Formula; Space group; Case; Method; Lattice thermal conductivity within one 100 nm grain (a) [W/(m K)]; Lattice thermal conductivity within one 100 nm grain (b) [W/(m K)]; Lattice thermal conductivity within one 100 nm grain (c) [W/(m K)]
BaZn₂As₂O₈; R-3, no. 148; T = 300 K; DFT-r2SCAN; 2.3; 2.3; 1.1
Sn₂MnZnO₆; R3, no. 146; T = 600 K; r2SCAN+U; 2.7; 2.7; 2.0
TaScSi₂O₈; I-4m2, no. 119; T = 600 K; DFT-r2SCAN; 5.3; 5.3; 6.3
AgAl3As2Se2; P-4m2; at 600 K; DFT-r2SCAN; 1.5; 1.5; 0.39
M'-TaYbO₄; -; T = 300 K; DFT-r2SCAN; 4.8; 3.3; 5.1
wurtsalt ZrZnN₂; P3m1, no. 156; T = 300 K; DFT-r2SCAN; 6.5; 6.5; 4.0
Mg2NiO3; Immm; at 300 K; r2SCAN+U; 18; 14; 12
AgCuCs₄As₂; C2/m, no. 12; T = 300 K; r2SCAN+rVV10; 0.59; 0.60; 0.68